PtCo₄Nb (No. 216) by GAM (remark: doubtful: it includes the strain energy of another functional's geometry) -> energy of formation -0.12 eV per atom